formula	symmetry	system	theory	D(E) averaged from about 0.4 eV below to about 0.4 eV above E_F [states/eV per atom]
Nb3S4	P63/m	La substituting for Nb, 16.7% La	AM05	0.450
Ca3Pd2In3Ge	P31m	neutral antisite indium on the calcium sublattice (InCa), 27 atoms/cell	r²SCAN	0.363